Computed values

* *N2O → *N2 + *O on PF3*-precovered Ir(111), 2.9 PF3* nm⁻², surface cell area 1.03 nm²: r²SCAN+rVV10//rev-vdW-DF2 (remark: the same calculation in rev-vdW-DF2 missed its lab check on clean surfaces' barriers) activation barrier from the adsorbed reactant 0.09 eV, reverse activation barrier from the separately adsorbed products 2.41 eV, energy of the transition state relative to the gas-phase reactant -0.73 eV, energy of the transition state less that on the clean surface, both relative to the gas -0.03 eV